{"compound": "the gas-phase reaction cyclo[C(CH2)CHCHCHCH] → cyclo[C(CH)CHCHCHCH] + H", "method": "r2SCAN-D4//PBE0-D3(BJ)", "enthalpy of reaction at 298 K [kJ mol⁻¹]": 447.6}
{"compound": "a-Al2O3 (7.2 OH/nm²)", "system": "surface Al atom (bonded to 2 O, and to 2 F of the adsorbate; 0.5 Å below the adsorbate-free surface's top heavy atom) beside reacted F2 (split into 2 × F (on Al)), at a coverage of 0.90/nm²", "method": "r2SCAN on r2SCAN+rVV10 geometries", "remark": "one small patch, and a learned potential made the glass; the surface is metastable, as it has a lower form; other products may be lower", "Q_Bader of Al (ground state) [e]": 2.50, "Bader charge of Al with the core hole (hole charge included) [e]": 3.03}
{"compound": "α-cristobalite SiO2(101) surface with 4.9 single silanol groups per nm²", "system": "C atom (in C9H23HfN3; bonded to 3 H and N; C-N 1.45 Å; one of 2 alike) of the adsorbed product of the step O-Hf(NEtMe)3* + H → O-Hf(NEtMe)2(NMeCHMe)* + H2 (earlier: Hf(NEtMe)4 binds at O-H and loses NEtMe as HNEtMe), at a coverage of 0.61/nm²", "method": "r2SCAN ΔSCF on r2SCAN+rVV10 geometries", "remark": "its lab check passed, but had no case like this; the product may have lower forms", "E_B(C 1s) (adsorbate-free surface E_vac = 0, calibrated to one experimental line) [eV]": 290.59}
{"compound": "β′-CuZn", "system": "(001) surface orientation, [100] transport direction, no grain boundaries, purely diffuse surface scattering", "method": "r2SCAN + a Boltzmann size-effect model", "remark": "not checked against measurements; its bulk resistivity comes from a calculation that missed its lab check", "resistivity of a 5 nm wide square wire at 295 K [μΩ-cm]": 15.7, "resistivity of a 10 nm wide square wire at 295 K [μΩ-cm]": 9.96, "resistivity of a 20 nm wide square wire at 295 K [μΩ-cm]": 7.00}
{"compound": "one Ir atom on free-standing monolayer 1H-MoS2 with O in place of one S of the upper face", "system": "where it lands from below", "method": "r2SCAN+rVV10", "remark": "this method missed its lab check", "vertical displacement from the sheet midplane, upward positive [Å]": -2.66}
{"compound": "wurtzite CdSe", "space_group": "P63mc", "system": "interstitial F, with the pure elements as reservoirs", "method": "rev-vdW-DF2 with HSE06 band edges", "remark": "a lower state may be missing; not checked against measurements", "ΔH_f (E_F = E_VBM + E_g/2) [eV]": -1.97, "most stable charge state with the Fermi level at midgap [e]": -1}
{"compound": "otherwise H-passivated Si(001)-(2×1) surface", "system": "band of the twist of SiH2 bonded to two Si (mixed with the rock of SiH3 bonded to Si; wag of SiH2 bonded to two Si; one mode per cell) at the reacting site after the step Si2H6(g) → Si2H5* + H* (at the two atoms of one dimer (bare Si and bare Si)), cell area 2.4 nm²", "method": "GGA-PBEsol", "remark": "not checked against measurements; the product may have lower forms; rough, from few k-points", "sum of the two in-plane components of the infrared intensity per cell [km/mol]": 110}
{"compound": "dissociative ionization of gaseous FeBr(CO)2 to FeBr(CO)⁺ + CO + 2e⁻ by electron impact", "method": "ωB97M-V//ωB97X-D3(BJ)", "remark": "not checked against measurements; a ground state's spin is unsure", "thermochemical threshold at 0 K [eV]": 8.77}
{"compound": "gallium arsenide (GaAs)", "system": "titanium-for-gallium substitution, N↑ − N↓ equivalent to 1 μB at q = 0 and 2 μB at q = -1", "method": "r²SCAN", "remark": "one charge would lose its carrier to a band; such values missed their lab check", "emission FWHM at 0 K for hole capture in charge state -1 [eV]": 0.09}
{"compound": "amorphous 3:1:2 indium-gallium-zinc oxide", "system": "Zn atom (bonded to 4 O; 3.54 Å from the defect) at interstitial H (charge +1; as a hydroxyl; nearest metals In at 2.4 Å, In at 2.6 Å, In at 2.8 Å, In at 2.9 Å and In at 3.4 Å)", "method": "r²SCAN", "remark": "such values missed their lab check; a learned potential made the glass", "C_Q (e²qQ/h) of ⁶⁷Zn [MHz]": 37.3, "quadrupolar asymmetry": 0.52}
{"compound": "beta-Ga2O3", "space_group": "C2/m", "system": "Sc on Ga's site, on the 4i site with 6 O neighbours at a mean 2.00 Å, with the pure elements as reservoirs", "method": "r2SCAN with HSE06 band edges", "remark": "not checked against measurements", "ΔH_f (E_F = E_VBM + E_g/2) [eV]": -4.16, "most stable charge state with the Fermi level at midgap [e]": 0.00}
{"compound": "gas-phase reaction ZnEt → Zn + Et", "method": "PBE0-D3(BJ)", "bond strength as the dissociation enthalpy at T = 298 K [kJ mol⁻¹]": 50.7, "reaction entropy at 298 K and 1 bar [J/(mol K)]": 117}
{"compound": "underdense amorphous InGaZnO4 of density 5.24 g/cm³", "system": "O atom (bonded to 1 In, 1 Ga and 1 Zn; 3.72 Å from the defect) at interstitial H (charge +1; as a hydroxyl; nearest metals Zn at 2.5 Å, In at 2.7 Å, Ga at 3.2 Å, Ga at 3.4 Å and Zn at 3.5 Å)", "method": "HSE06 on r2SCAN geometries", "remark": "such values missed their lab check; a learned potential made the glass", "C_Q(¹⁷O) [MHz]": 3.13}
{"compound": "ordered Ge0.25Si0.75", "space_group": "No. 115", "system": "hafnium-for-germanium substitution, alloy with ordered site occupancies", "method": "DD-RSH-CAM", "remark": "this method missed its lab check", "single stable charge state of the dopant [e]": 0.00}
{"compound": "single Li atom on free-standing ML 1H-WSe2 with one empty Se column", "method": "r2SCAN+rVV10", "remark": "not checked against measurements; the path crosses beside the opening", "through-sheet diffusion barrier from where the atom lands [eV]": 3.52}
{"compound": "Ni2Si thermal ALD (NiCl2 → SiH4 → H2) on Ni-terminated delta-Ni2Si(100) (b < a < c)", "system": "doses: 10 Pa for 2 s then 100 Pa for 10 s then 100 Pa for 10 s, with 5 s purges", "method": "a mean-field microkinetic model on r2SCAN+rVV10//rev-vdW-DF2 (worse than guessing on published processes)", "remark": "this model missed its lab check; growth from the precursor alone may be false; some by-products' volatility is assumed; saturation is unsure, as dense layers rebuild the surface; self-limited growth, off the film's composition; the amount may depend on the film's assumed reach", "net Ni GPC at 100 °C [atoms/nm²]": 23, "net Si GPC at 100 °C [atoms/nm²]": 46, "net Ni GPC at 200 °C [atoms/nm²]": 29, "net Si GPC at 200 °C [atoms/nm²]": 58}